Computed values

Crystal & Symmetry & Case & Theory & Result \\
\hline
Ti$_{3}$GeO$_{8}$ & #115 & - & HSE06 & V/N 11.1 Å³ per atom \\
CsHgGaSe$_{3}$ & #15 & temperature: 300 & Boltzmann equation in PET-MAD, on a structure that the potential relaxed and DFT didn't & average κ$_{L}$ at 300 K (MLIP, BTE) 0.49 W/(m K); largest eigenvalue of the κ$_{l}$ tensor at 300 K (MLIP + BTE) 0.61 W/(m K); smallest principal value of the MLIP-based BTE lattice thermal conductivity tensor at 300 K 0.27 W/(m K); ratio of largest to smallest principal lattice thermal conductivity at 300 K from the phonon Boltzmann equation with a machine-learnt potential 2.23; average isotopically pure lattice thermal conductivity at 300 K (BTE, machine-learning potential) 0.50 W/(m K); MLIP-BTE average phonon linewidth normalized by frequency at 300 K 5.19 % \\
ordered PtSe$_{0.2}$S$_{0.8}$ (121) surface & #84 & - & r2SCAN & E$_{surf}$ 0.87 J/m2 \\
HfZrAl$_{5}$Si & #25 & - & r2SCAN & formation energy -0.46 eV per atom \\
marcasite-type OsAs$_{2}$ (101) surface & - & - & r2SCAN & E$_{surf}$ 1.50 J/m2 \\
ZnSb$_{2}$ & #92 & temperature: 600, carriers: electrons, doping: 19 & r2SCAN & inverse electron lifetime due to polar phonons in the impurity-free crystal at 600 K 13.7 per ps; deformation potential constant E$_{1}$ for electrons 1.5 eV; high-frequency dielectric constant ε$_{∞}$ used in the AMSET calculation 12.9; total (electronic + ionic) dielectric constant passed to AMSET 13.6; effective polar optical phonon energy 20 meV; input longitudinal modulus for the AMSET calculation 77 GPa \\
C15 ZrV$_{2}$ (311) surface & - & - & PBEsol & workfunction 3.82 eV \\
KTlRe2O8 & P-1 & - & r2SCAN & B$_{0}$ 25 GPa \\
Ra$_{2}$LuNbO$_{6}$ & #225 & - & PBE0 & formation energy -3.16 eV per atom \\
SrNiH$_{3}$ & #194 & - & r2SCAN & width of the transparency window above the lowest plasmon 0.09 eV; width of the photon-energy range with indefinite permittivity 0.00 eV; CIELAB chroma 3; CIELAB L* 56; CIE a* -3; CIE 1976 colour parameter b* -1 \\
Be$_{4}$TeO$_{7}$ & #186 & temperature: 300 & HSE06 & lattice part of the thermal conductivity parallel to c at 300 K (Boltzmann transport theory, HSE06 hybrid DFT) 52.17 W/(m K) \\
Tl$_{3}$MoF$_{6}$ & #12 & wavelength: 193 & HSE06 with independent particles & optical absorption coefficient at 193 nm (HSE06 bands) 73.39 per μm; ε$_{∞}$ (HSE06-IPA) 3.25 \\